| Formula | Case | Method | Remark | Initial-state O 1s core-level binding energy shift relative to the O average in the defect-free film [eV] | ΔE_B(O 1s, initial state) with respect to the same site in the defect-free cell [eV] |
|---|---|---|---|---|---|
| non-crystalline InGaZnO4 formed by cooling at 270 kelvin per picosecond | O atom (bonded to 1 In, 1 Ga and 1 Zn; to 2 In, 1 Ga and 1 Zn without the defect; 3.21 Å from the defect) at interstitial H (charge +1; as a hydroxyl; nearest metals Zn at 2.6 Å, Zn at 2.6 Å, Zn at 2.7 Å, In at 2.9 Å and Ga at 3.1 Å) | r²SCAN | not checked against measurements; a learned potential made the glass; without the cell's charged background, about 0.2 eV higher per unit of positive charge; with the core hole its sign may differ | -0.01 | -0.16 |